Simulation summary

formula & symmetry & theory & result \\
\hline
CsPO$_2$N$_2$H$_4$ & P4$_3$2$_1$2, #96 & r²SCAN & principal component of the electric field gradient at the cesium site -2.32 ×10²¹ V/m²; Cs quadrupolar asymmetry parameter η$_Q$ 0.36; size of the Cs NMR quadrupolar coupling C$_Q$ 0.193 MHz; highest nuclear quadrupole resonance frequency of cesium 0.041 MHz; principal component of the electric field gradient at the phosphorus site -3.87 ×10²¹ V/m²; P quadrupolar asymmetry parameter η$_Q$ 0.80 \\
BiSe$_2$ (bismuth diselenide) & C2/m, #12 & r²SCAN+rVV10 & C11 43.6 GPa; C12 16.6 GPa; C13 13.1 GPa; C22 65.1 GPa; C23 5.5 GPa; C33 28.8 GPa \\
Ca$_4$Al$_2$N & I4$_1$/amd, #141 & r²SCAN & density of states at the Fermi level 0.27 per eV per atom \\
TiVSe$_2$I$_2$ & Imm2, #44 & HSE06 & computed band gap E$_g$ 1.4 eV \\
Rb$_2$HgAuCl$_6$ & C2/m, #12 & r²SCAN+rVV10 & volume per atom 29 Å³/atom \\
Sr2IrCuC & P4/mmm & r²SCAN & ε$_2$ at 3 eV excluding the intraband (Drude) term 6.5; ε$_2$ at 5 eV excluding the intraband (Drude) term 3.2 \\
CaFeAgP & P4/nmm, #129 & r²SCAN & Fermi-level DOS projected onto Ca 3d orbitals (per eV per Ca atom) 0.33; Fermi-level DOS projected onto Fe 3d orbitals (per eV per Fe atom) 0.68; Fermi-level DOS projected onto Ag 4d orbitals (per eV per Ag atom) 0.026; Fermi-level DOS projected onto P 3p orbitals (per eV per P atom) 0.12 \\
Hf$_2$Al$_6$Si & C2/m, #12 & r²SCAN & principal component of the electric field gradient at the hafnium site -7.12 ×10²¹ V/m²; Hf quadrupolar asymmetry parameter η$_Q$ 0.89; size of the Hf NMR quadrupolar coupling C$_Q$ 580 MHz; highest nuclear quadrupole resonance frequency of hafnium 114 MHz; principal component of the electric field gradient at the silicon site 7.93 ×10²¹ V/m²; Si quadrupolar asymmetry parameter η$_Q$ 0.21 \\
Li2SrPaF8 & I-4 & r²SCAN & absolute local spin moment on Pa including SOC 0.75 μ_B; net spin moment μ$_S$ from a spin-orbit calculation 0.93 μB per formula unit \\
Hf2Co2Pt & P4/mbm & r²SCAN & total DOS at the Fermi energy calculated with SOC 0.62 per eV per atom; E$_{coh}$ (SOC) 5.84 eV per atom \\
PdSb$_2$F$_{12}$ (palladium(II) hexafluoroantimonate) & P$\bar{1}$, #2 & r²SCAN+rVV10 & C44 12.8 GPa; C55 16.2 GPa; C66 6.5 GPa; C14 -2.7 GPa; C15 -2.2 GPa; C16 -1.0 GPa \\
SrLa2Au2 & P4/mbm & r²SCAN & ε$_2$ at 3 eV excluding the intraband (Drude) term 4.4; ε$_2$ at 5 eV excluding the intraband (Drude) term 7.2 \\
BaCeCuTe3 & Cmcm & r²SCAN+rVV10 & ΔE$_f$ -1.5 eV per atom \\
La$_2$ScZnO & P4/mmm, #123 & r²SCAN & average atomic basin volume of lanthanum from Bader analysis 26.3 Å^3; average atomic basin volume of scandium from Bader analysis 18.2 Å^3; average atomic basin volume of zinc from Bader analysis 30.9 Å^3; average atomic basin volume of oxygen from Bader analysis 12.5 Å^3 \\
FeB$_{12}$H$_{12}$ & P$\bar{1}$, #2 & HSE06 & computed band gap E$_g$ 3.4 eV \\
C$_5$H$_6$AgNO$_3$ & P2$_1$/c, #14 & r²SCAN+rVV10 & computed a$_V$ (lowest direct gap) 0.73 eV; K 15.9 GPa \\
Li8Mn2Pa2O11 & P1 & r²SCAN+U & number of electrons in occupied 2p states per O atom 5.0; normalized first moment of the occupied O 2p projected density of states about the VBM -3.37 eV \\
Ag3AsSe3 & C2/c & r²SCAN & m$_e$* at 2° from c 0.55 m_0; electron effective mass m$_e$* along the b direction 0.89 m_0; effective mass of electrons at an angle of 2° to the normal of the (100) plane 2.2 m_0 \\
Y$_3$Pd$_2$Au & Cmmm, #65 & r²SCAN & width of the hyperbolic frequency range 0.00 eV; average imaginary part of the interband relative permittivity (800–2500 nm) 11 \\
Sr$_3$Pt$_4$Ga$_2$ & C2/m, #12 & r²SCAN & ρλ product along the least favorable axis 42.8 ×10⁻¹⁶ Ω m² \\
Ag$_3$BiF$_8$ & P2, #3 & r²SCAN & number of electrons in occupied 4d states per Ag atom 9.5; centroid of the occupied Ag 4d PDOS (E$_F$ = 0) -2.28 eV; number of electrons in occupied 6s states per Bi atom 1.8; centroid of the occupied Bi 6s PDOS (E$_F$ = 0) -8.01 eV; number of electrons in occupied 6p states per Bi atom 1.0; centroid of the occupied Bi 6p PDOS (E$_F$ = 0) -4.77 eV \\
TaCoAl & Cmcm, #63 & r²SCAN & net magnetic moment μ 0.0 Bohr magnetons per atom \\
Mg$_4$(CN$_2$)N$_2$ & Pnma, #62 & r²SCAN & hole effective mass along [010] 0.37 m_0; m*$_h$,a 21 m_0; effective mass of holes in the c direction 24 m_0 \\
Cs3HSe2O8 & C2/m & GW (G0W0@r²SCAN) & computed lowest direct bandgap 7.70 eV; Z$_{VBM}$ 0.79; Z factor at the conduction band edge 0.85; computed electronic band gap E$_g$ with SOC included 7.68 eV; computed minimum direct band gap with spin-orbit coupling 7.71 eV \\
PdAu$_4$ & C2/m, #12 & r²SCAN & ΔE$_f$ -0.1 eV per atom \\
monoclinic PbGa2UCl8 & P2/m, no. 10 & r²SCAN+rVV10 & volume per atom 31 Å³/atom \\
CeY2I6 & C2/m & r²SCAN+rVV10 & average atomic basin volume of cerium from Bader analysis 25.9 Å^3; average atomic basin volume of yttrium from Bader analysis 18.2 Å^3; average atomic basin volume of iodine from Bader analysis 45.9 Å^3 \\
orthorhombic RbK2AgO2 & Pnnm, no. 58 & r²SCAN & electron effective mass 0.90 m_0 \\
Ca$_2$ZnSb$_2$ & Cmc2$_1$, #36 & r²SCAN+rVV10 & average atomic basin volume of calcium from Bader analysis 15.1 Å^3; average atomic basin volume of zinc from Bader analysis 18.3 Å^3; average atomic basin volume of antimony from Bader analysis 45.1 Å^3 \\
C$_{14}$H$_{10}$ClNO$_2$ & Cc, #9 & r²SCAN+rVV10 & principal component of the electric field gradient at the nitrogen site -9.88 ×10²¹ V/m²; N quadrupolar asymmetry parameter η$_Q$ 0.30; size of the N NMR quadrupolar coupling C$_Q$ 4.88 MHz; highest nuclear quadrupole resonance frequency of nitrogen 4.03 MHz; principal component of the electric field gradient at the chlorine site 34.8 ×10²¹ V/m²; Cl quadrupolar asymmetry parameter η$_Q$ 0.12 \\
BaGe$_2$P$_2$ & P4$_2$mc, #105 & r²SCAN & number of electrons in occupied 5p states per Ba atom 6.0; normalized first moment of the occupied Ba 5p projected density of states about the VBM -13.52 eV; number of electrons in occupied 4s states per Ge atom 1.3; normalized first moment of the occupied Ge 4s projected density of states about the VBM -9.18 eV; number of electrons in occupied 4p states per Ge atom 2.6; number of electrons in occupied 3p states per P atom 4.1 \\
C$_{12}$H$_{18}$ & P$\bar{1}$, #2 & r²SCAN+rVV10 & average Bader charge of C -0.03 e; average Bader charge of H 0.02 e \\